- MoWNi4Si6 [Pm]: HSE12s calculated band gap 0.00 eV
- Ti4Ir3 [P63/m]: r²SCAN lattice constant a 7.519 Å, lattice parameter c 4.433 Å, mass density 11.76 g/cc, mean nearest-neighbour distance 2.533 Å, smallest interatomic separation 2.497 Å
- ScMoC2 (11-20) surface [P63/mmc], 6.2 Å film: GGA-PBEsol work function 3.72 eV
- Ag2Te3 (0 1 0) surface [Immm], 13.0 Å film: PBEsol+D3(BJ) work function 4.03 eV